DFT-PBEsol predicts that a neutral nickel vacancy defect (v_{Ni}) (next to 6 Au and 6 Ni) in Ni7Au2 in P-31m (supercell size: 27 atoms, chemical potential limit: Au-rich) has a formation enthalpy of 0.93 eV.
DFT-HSE06 predicts that a neutral V-on-Ti antisite in Ti2VC in P63/mmc (32-atom cell) (remark: doubtful: the cells may differ in a second way, such as a distortion that only some of them made, so their differences needn't come from the stated change) has a DOS within ~0.4 eV of EF of 0.598 states/eV per atom.
PET-OMat-S (machine-learned potential) predicts that substitutional iron on the cobalt site (Fe_{Co}) in WMoIr3Co3 in P-6m2 (substitution level 1/9) has an energy of substitution of 0.05 eV.
EAM (force field) gives Ti2AgAl3 in Cmmm (remark: doubtful: it relaxed to a cell whose proportions differ from the given one's by over 8%) a modulus of rigidity (Hill average) of 20.73 GPa, an E_Hill of 56.58 GPa, a polycrystalline Poisson's ratio ν (Hill average) of 0.364, a longitudinal wave velocity of the polycrystalline aggregate of 4.635 km/s, an isotropic aggregate VS of 2.141 km/s and a θD^el of 277.1 K.